{"formula": "orthorhombic CuCaSrTe3", "sg": "Cmcm, no. 63", "xc": "r2SCAN+rVV10", "unscreened plasma energy of free electrons [eV]": 2.00, "least unscreened plasma energy over polarisations [eV]": 1.24, "lowest plasmon [eV]": 14.17, "sunlight absorbed by an opaque piece [%]": 73, "daylight through a 10 nm film [%]": 89, "width of hyperbolic range [eV]": 0.00}